Computed values

According to LAK ΔSCF on r2SCAN geometries, an O atom (neighbours Ga at 1.94 Å (which has 5 O), In at 2.07 Å (5 O), In at 2.09 Å (5 O); 2.44 Å from the defect) at interstitial H (charge -1; as H on metal; nearest metals In at 1.8 Å, In at 2.3 Å, In at 2.4 Å, Zn at 2.7 Å and In at 3.4 Å) in amorphous indium gallium zinc oxide with an atomic ratio of In:Ga:Zn = 5:1:3 (remark: not checked against measurements; a learned potential made the glass; usually not the lowest form at this charge; includes a lasting rearrangement of the glass; without the cell's charged background, about 0.2 eV higher per unit of positive charge) has a ΔBE(O 1s) relative to the O mean in the defect-free film of -0.84 eV.
According to r2SCAN on HSE06 geometries, tungsten at an interstitial site (W_i) in monoclinic HfO2 (charge +3, spin 1/2, about C1 symmetry, nucleus: O with 1 W at 2.08 Å and 3 Hf at 2.10 to 2.29 Å, 2.08 Å from the atom with the most spin) has an electric quadrupole interaction constant eQV_zz/h of O-17 of -3.36 MHz and a Voronoi spin population of the atom of 0.035 electrons.
At the LAK on r2SCAN geometries level, a Zn atom (bonded to 4 O; 3.85 Å from the defect) at interstitial H (charge -1; as a hydroxyl; nearest metals Zn at 2.4 Å, Ga at 2.4 Å, Zn at 2.4 Å, Zn at 2.7 Å and Zn at 2.7 Å) in amorphous gallium-zinc oxide (1:2 Ga:Zn) (remark: such values missed their lab check; a learned potential made the glass; metals trap two of the electrons, and in HSE06 such forms are almost never as stable as charge +1) shows a QCC C_Q for Zn-67 of 33.8 MHz.
According to r2SCAN-D4//ωB97X-D3(BJ), the gas-phase silylation Co(tmeda)Cl2 + Si2H6 → Co(tmeda)(SiH3)Cl + SiH3Cl (tmeda: tetramethylethylenediamine) (remark: not checked against measurements) has an enthalpy of reaction at 298 K of 55.0 kJ mol⁻¹.
According to HSE06 on r2SCAN+rVV10 geometries, monoclinic P21/c ZrO2 with 3.12% cation-site Mg doping and 1.56% of O sites vacant for charge compensation (polar-phase (001) in-plane lattice, ε∥ = +3%, this phase in its lowest-energy epitaxial orientation, single quasirandom Zr31MgO63 supercell) (remark: not checked against measurements) has a relative energy with respect to the ferroelectric Pca2_1 film of -122.3 meV per formula unit.
According to PBE0-D3(BJ) on r2SCAN+rVV10 geometries, the reaction Si-O + H2 → Si-H + H-O of one molecule with one Si-O bond in organosilica glass (SiCOH) with Si:CH3 = 3:2 (model composition Si27C18O45H54) (attack on Si bonded to 3 O and 1 C, cleaving one 1.64 Å bond to O that bridges 2 Si at 127°, site chosen for low TS energy) (remark: barely checked against measurements; the glass is a bond-switching model; probably about 0.2 eV too low, to judge by coupled cluster on molecules) has a TS energy (relative to the isolated molecule and bare glass) of 2.38 eV and an energy barrier relative to the most stable pre-reaction complex at the bond of 2.37 eV.
According to r2SCAN+rVV10, a single Ni atom on a free-standing 1H-MoS2 sheet one layer thick, with one S vacancy on its upper face, stretched 6% biaxially (remark: this method missed its lab check) has an E_ads at the most favorable site, referenced to the isolated atom, positive for binding of 4.32 eV, a relative energy of the permeation transition state (reference: isolated atom) of -3.62 eV, an energy at the most stable site relative to bulk Ni of 0.53 eV, a transition-state energy for passing through the sheet, relative to bulk Ni of 1.23 eV, a most favourable site energy, adatom on the perfect sheet taken as zero of -0.75 eV and an energy difference between the penetration transition state and an adatom on the pristine sheet, positive if the transition state is higher of -0.05 eV.
At the transition-state theory on r2SCAN+rVV10 level, the reaction [C4H7O2]* + MoO2Cl2 → Cl* + [C4H7O2]MoO2Cl at a full inhibitor layer of butanoic acid (bound by nPrCOOH + OH* → C4H7O2* + H2O; 3.4 per nm²) on amorphous SiO2 with 4.1 OH per nm² (1.45 nm² cell, gas at 10 Pa) (remark: not checked against measurements; one patch of a glass that a learned potential made; the slab has a lower form; with estimated vibrations) shows a log10 of the net rate per site in s⁻¹ at 250 °C, ignoring competing reactions of -11.7, a log10 of the net rate per site in s⁻¹ at 400 °C, ignoring competing reactions of -9.3 and a log10 of the net rate per site in s⁻¹ at 550 °C, ignoring competing reactions of -7.7.
According to r2SCAN with semicore states, an O atom (bonded to 4 In at 2.14 to 2.22 Å) in amorphous InGaZnO4 of low density (5.24 g/cm³) (defect-free, quenched sample 6) (remark: such values missed their lab check; a learned potential made the glass; the sign means little, as η is near 1) has a ¹⁷O quadrupolar coupling constant C_Q of 1.80 MHz.
According to r2SCAN, a lone copper atom adsorbed on the (331) plane of its own fcc crystal (Cu) (extended 180-site supercell, bulk-truncated surface) (remark: not checked against measurements) has a formation energy with respect to the bulk of 0.30 eV.
At the PW6B95-D3(BJ)//ωB97X-D3(BJ) level, the homogeneous gas reaction WO2Cl2 + HI → WO(OH)Cl2I (addition route) (remark: not checked against measurements) shows an enthalpy of reaction at 298 K of -33.4 kJ mol⁻¹.
According to rev-vdW-DF2 on r2SCAN+rVV10 geometries, the reaction Si-O + H2O → Si-OH + H-O of one molecule with one Si-O bond in amorphous-phase Zn2SiO4 (one scissile bond (1.6 Å, chosen for a low TS), attacked Si center bound to 4 O, leaving-group O to 1 Si and 1 Zn at 109° to the scissile bond) (remark: barely checked against measurements; a learned potential made the glass; other bonds change too; probably about 0.2 eV too low, to judge by coupled cluster on molecules; the search is unsure in glasses with a metal; the highest of 2 saddles) has a TS energy (relative to the isolated molecule and bare glass) of -0.02 eV.
At the rev-vdW-DF2 level, the reaction Ti(HN(CH3)2)(N(CH3)2)(NH)* → Ti(N(CH3)2)(NH)* + HN(CH3)2* on N/Ti-terminated TiN(100) (remark: this method puts whole depositions too far uphill) shows a ΔE of reaction with adsorbates at infinite separation of 0.15 eV.
According to rev-vdW-DF2, Al(CH3)2Cl adsorbed on Al/Rh-terminated RhAl(110) (remark: this method missed its lab check on binding energies) has a harmonic free energy of adsorption at 10 Pa and 200 °C of -0.22 eV, a harmonic free energy of adsorption at 10 Pa and 300 °C of 0.07 eV and a harmonic free energy of adsorption at 10 Pa and 400 °C of 0.34 eV.
At the RPBE//r2SCAN+rVV10 level, the etch step (*Si)GeCl3 + Cl(g) → *Si• + GeCl4(g) (Cl• breaking the last Ge-Si back bond, from the Ge side; once the site has reacted with 2 Cl2; Ge in place of the reacting Si atom) on Si(100) 2×1 with both atoms of every dimer bearing one Cl (cell area 1.18 nm²) (remark: r2SCAN+rVV10 missed its lab check on barriers; a lower path may exist; includes the strain of a crowded layer; its electronic state is in doubt; semilocal DFT tends to lower or remove radicals' barriers) shows a reverse barrier from the adsorbed products of 5.43 eV.
According to PBEsol + Boltzmann transport with a constant mean free path, HfCo6Ge6 [P6/mmm] (r2SCAN structure) (remark: not checked against measurements) has a transverse orbital magnetoresistance Δρ/ρ at Bλ = 100 T nm (averaged over three axes) of 1.8 %, a transverse orbital magnetoresistance Δρ/ρ at Bλ = 1000 T nm (averaged over three axes) of 47 %, a three-axis-averaged longitudinal orbital magnetoresistance at Bλ = 100 T·nm of 0.60 % and a three-axis-averaged longitudinal orbital magnetoresistance at Bλ = 1000 T·nm of 14 %.
According to r2SCAN+rVV10, (Mg, Hf)-codoped w-GaN with Mg on 8.33% and Hf on 8.33% of cation sites ((0001) film, -2% biaxial strain, one Ga40Mg4Hf4N48 SQS) has a Bader charge of Ga (average) of 1.66 e, a Bader charge of Mg (average) of 1.69 e, a Bader charge of Hf (average) of 2.32 e and a Bader charge of N (average) of -1.72 e.
According to HSE06+D3(BJ)//r2SCAN+rVV10, a 4-atom Pd cluster on monolayer h-BN (unreacted with the surface) (remark: the same calculation in r2SCAN+rVV10 missed its lab check; the program warned about an electronic state) has an energy of the heaped or upright form less the flat-lying form of -1.36 eV.
At the PBE0-D3(BJ) on r2SCAN+rVV10 geometries level, one H2 molecule in fluorosilicate glass (SiOF) with 7% F (modelled as Si36F8O68) (at one cell's lowest site, centred 2.77 Å from the nearest atom of the undisturbed glass, closest contact H to F 2.61 Å) (remark: not checked against measurements; the glass is a bond-switching model) shows a binding energy of the dissolved species in the host (free gas as zero, negative if bound) of -0.13 eV.
According to scalar-relativistic r2SCAN, an isolated pair of neutral Na and Tl atoms (lowest electronic state found, spin-unrestricted) has a ⟨S²⟩(R = 2 Å) of 2.01, a ⟨S²⟩(R = 2.2 Å) of 2.01, a ⟨S²⟩(R = 2.4 Å) of 2.01, a ⟨S²⟩(R = 2.6 Å) of 2.01 and a ⟨S²⟩(R = 2.8 Å) of 2.01.
At the LAK on r2SCAN geometries level, a Zn atom (bonded to 3 O; to 4 O without the defect; 2.00 Å from the defect) at an O vacancy (charge 0; the missing O was bonded to 4 Zn; nearest metals Zn at 1.7 Å, Zn at 1.8 Å, Zn at 2.0 Å, Zn at 2.1 Å and Zn at 2.8 Å) in amorphous indium gallium zinc oxide with an atomic ratio of In:Ga:Zn = 1:1:4 (remark: such values missed their lab check; a learned potential made the glass) shows a QCC C_Q for Zn-67 of 22.5 MHz.
According to ωB97X-D3(BJ), gaseous Ru(allyl)(cod) (name: (allyl)(1,5-cyclooctadiene)ruthenium) has a Hirshfeld charge on Ru of 0.38 e, an allyl Hirshfeld charge of -0.21 e, a Hirshfeld charge on the 1,5-cyclooctadiene ligand of -0.17 e, a Hirshfeld Nα − Nβ for the Ru atom of 0.96, a Hirshfeld spin population on the allyl ligand of 0.03 and a Hirshfeld spin population on the 1,5-cyclooctadiene ligand of 0.02.
According to r2SCAN, a free-standing 0.88 nm thick (111) film of Rh [Fm-3m] (4 atomic layers) (remark: not checked against measurements) has a per-atom excess energy E_exc vs. bulk (0 K) of 0.438 eV atom⁻¹ and an excess energy per unit nominal surface area at 0 K of 2.24 J m-2.
According to PBEsol, randomly placed interstitial O atoms in orthorhombic TiSi2 [Cmcm, orthorhombic] (concentration of 3.0 per 100 host sites) has a calculated density of 4.08 g/cm³ and a volumetric strain with respect to the ideal crystal with an equal number of sites (error bar of at least 0.5 percentage points) of 2.6 %.
At the PBEsol level, an isolated W atom on a single WS2 layer (remark: the same calculation in r2SCAN+rVV10 missed its lab check on barriers; the adatom is metastable, as it's lower once it enters or rearranges the surface) shows an Ed (hopping, easiest direction) of 0.595 eV.
According to r2SCAN, O interstitial in amorphous In-Ga-O (In:Ga = 1:1) (at a site where it rests at charge 0 as a peroxide ion, with O bonded to Ga at 1.95 Å, and O bonded to Ga at 1.92 Å, Ga at 1.96 Å) (remark: a learned potential made the glass; not checked against measurements, and a related check on crystals missed; the RPA puts such levels lower in energy; one site in one model) has a (0/2−) transition level below the conduction band of 0.87 eV.
According to transition-state theory on optB88-vdW//r2SCAN+rVV10, (cyclopentadienyl)trimethoxohafnium adsorbed on a full inhibitor layer of bis(dimethylamino)dimethylsilane (bound by SiMe2(NMe2)2 → SiC4H12N* + C2H6N*; 1.3 per nm²) on W(110) (clean surface) (supercell area of 1.48 nm²) (remark: not checked against measurements; with estimated vibrations) has a common logarithm of k_des in s⁻¹ for the molecularly adsorbed species leaving intact at 150 °C of 10.3, a common logarithm of k_des in s⁻¹ for the molecularly adsorbed species leaving intact at 250 °C of 11.8 and a common logarithm of k_des in s⁻¹ for the molecularly adsorbed species leaving intact at 350 °C of 12.9.
At the rev-vdW-DF2 level, CH3CH* → CH2CH* + H* on the Si-terminated CoSi2(111) surface (remark: this method missed its lab check) shows an intrinsic activation energy of the surface step, from the adsorbed reactant of 1.08 eV.
At the HSE06+rVV10 on r2SCAN+rVV10 geometries level, one Ag atom on substrate-free monolayer 1H-WSe2 with one vacant W site (adsorbed state reached from the upper face, periodic substrate layer of 80 atoms) shows an energy of the highest occupied state referenced to the atom-side vacuum level of -5.21 eV and an E_LUMO − E_vac (atom side) of -4.47 eV.
According to rev-vdW-DF2//r2SCAN+rVV10, a neutral Ge atom on Si's site in clean Si(001)-(2×1) with its surface layer replaced by Sb (surface supercell of 2.36 nm²) (remark: r2SCAN+rVV10 missed its lab check; includes a rearrangement of the surface) has an energy of the atom in the third layer under a dimer row relative to the ninth layer of 0.05 eV.
At the PBEsol (partly with r2SCAN force constants) + T-matrix and Boltzmann transport level, a lanthanum-for-carbon substitution (La_C) in 4H-SiC (4H polytype, hexagonal C site, charge state -1, La relaxed off-center, free-carrier scattering neglected, defect concentration 1×10²⁰ cm⁻³) (remark: the same calculation in r2SCAN missed its lab check on dopants that give free carriers; the defect's scattering is probably a little low; from a small supercell, whose images affect the defect strongly) shows a mean phonon-defect scattering rate τ⁻¹ at a frequency of 2 THz of 5.3 ns⁻¹, a mean phonon-defect scattering rate τ⁻¹ at a frequency of 3 THz of 420 ns⁻¹, a mean phonon-defect scattering rate τ⁻¹ at a frequency of 4 THz of 300 ns⁻¹, a mean phonon-defect scattering rate τ⁻¹ at a frequency of 6 THz of 110 ns⁻¹, a mean phonon-defect scattering rate τ⁻¹ at a frequency of 8 THz of 200 ns⁻¹ and a mean phonon-defect scattering rate τ⁻¹ at a frequency of 12 THz of 200 ns⁻¹.
At the scalar-relativistic Hartree-Fock level, an isolated pair of neutral S and V atoms (lowest electronic state found, spin-unrestricted) (remark: unlike r2SCAN's) shows a Nα − Nβ at R = 0.8 Å of 5, a Nα − Nβ at R = 1.2 Å of 5, a Nα − Nβ at R = 1.3 Å of 1 and a Nα − Nβ at R = 1.4 Å of 1.